First-principles data

Calculations on AlB5N3P3 (P3m1) with rev-vdW-DF2 yield a unit-cell parameter a of 3.013 Å, a lattice parameter c of 20.21 Å, a ρ of 2.257 g cm⁻³ and a ⟨d_NN⟩ of 1.741 Å.
With DFT (PBEsol), we obtain for ordered Sn0.4Ge0.3Si0.3 (R3m) a unit-cell parameter a of 4.188 Å, a lattice parameter c of 52.06 Å, a ρ of 4.895 g cm⁻³, a ⟨d_NN⟩ of 2.527 Å, a shortest center-to-vertex distance in the Si coordination polyhedron of 2.350 Å and a maximum first-shell Si–neighbour separation r_max of 2.580 Å.
With rev-vdW-DF2, we obtain for Bi2O2Te (R3m) a unit-cell parameter a of 3.852 Å, a lattice parameter c of 25.16 Å, a ρ of 8.898 g cm⁻³ and a ⟨d_NN⟩ of 2.574 Å.
Experimentally, CeOCl (P4/nmm) has a = 4.08, c = 6.831 Å (PbFCl type) and a density of 5.5 g/cm³ (tetragonal). Calculations on CeOCl (P4/nmm) with DFT (PBE) yield a unit-cell parameter a of 4.076 Å, a lattice parameter c of 6.914 Å, a ρ of 5.538 g cm⁻³ and a ⟨d_NN⟩ of 2.632 Å.
With PBE+U, we obtain for KPbVO4 (Pnma) a unit-cell parameter a of 7.906 Å, a b-axis lattice constant of 5.877 Å and a lattice parameter c of 10.43 Å.
With rev-vdW-DF2, we obtain for MgGeO2 (Cmc21) (ε_[010] = +0.75%, uniaxial) a unit-cell parameter a of 4.285 Å, a b-axis lattice constant of 4.545 Å, a lattice parameter c of 9.928 Å, a ρ of 4.430 g cm⁻³, a ⟨d_NN⟩ of 1.942 Å and a shortest center-to-vertex distance in the Ge coordination polyhedron of 1.906 Å.
With DFT (PBEsol), we obtain for Hf2SnSiO8 (I-4m2) a unit-cell parameter a of 6.703 Å, a lattice parameter c of 6.365 Å, a ρ of 7.337 g cm⁻³ and a ⟨d_NN⟩ of 1.839 Å.
Calculations on tantalum chromium niobium carbide (Ta2Cr3NbC6) (Pmmm) (ε_[010] = +0.75%, uniaxial) with DFT (PBEsol) yield a unit-cell parameter a of 3.055 Å, a b-axis lattice constant of 4.321 Å, a lattice parameter c of 9.163 Å, a ρ of 9.374 g cm⁻³, a ⟨d_NN⟩ of 2.155 Å and a shortest center-to-vertex distance in the Nb coordination polyhedron of 2.160 Å.